* tetragonal Tb₂O(SeO₃)₂ (space group P4₂/ncm, No. 138), T = 300 K: r²SCAN lattice contribution to the thermal conductivity along a within one grain of size 100 nm 1.9 W m⁻¹ K⁻¹, b-axis κph within one 100 nm crystallite 1.9 W m⁻¹ K⁻¹, c-axis lattice thermal conductivity of a single 100 nm grain 2.9 W m⁻¹ K⁻¹
* CdZnTeSe (space group Cc): r²SCAN+rVV10 vibrational contribution to the free energy at 50 K 22 meV atom⁻¹, vibrational contribution to the free energy at 100 K 15 meV atom⁻¹, vibrational contribution to the free energy at 200 K -11 meV atom⁻¹, vibrational contribution to the free energy at 298 K -49 meV atom⁻¹, vibrational contribution to the free energy at 600 K -210 meV atom⁻¹, vibrational contribution to the free energy at 1000 K -483 meV atom⁻¹
* alpha-lead difluoride (space group Pnma, No. 62): r²SCAN max. polar LO freq. 370 1/cm; vs measured: PbF2 (fluorite, Fm-3m): zone-centre LO phonon = 337.5 cm⁻¹ (F1u mode, infrared)
* tetragonal In₂TeSe₄ (space group I4/m, No. 87), T = 600 K: r²SCAN+rVV10 median heat-carrier MFP 24 nm, median speed of heat-carrying phonons 1.6 km s⁻¹, median lifetime of heat-carrying phonons 14 ps